Simulation summary

According to DFT (PBEsol), diffusion of the pair of substitutional Co and a vacancy on Ni sites along the (110) twin boundary in MnP-type NiSi (remark: not checked against measurements) has a segregation energy from the same defect in bulk NiSi (negative if bound) of -0.39 eV.